Calculated properties

Within rev-vdW-DF2, the reaction CuCl* + Al* → AlCl* + Cu* on Al/Cu-terminated θ-CuAl2(101) is found to have a r(Cu···Cl) of the scissile bond in the transition structure of 3.17 Å, a dTS(Cl-Al), forming bond of 3.15 Å, an imaginary frequency of the transition state (magnitude, rigid slab) of 51 cm-1, a net atomic Bader charges summed over the adsorbate in the transition state of -1.50 e and a ZPE(TS) − ZPE(reactant state) of -0.01 eV.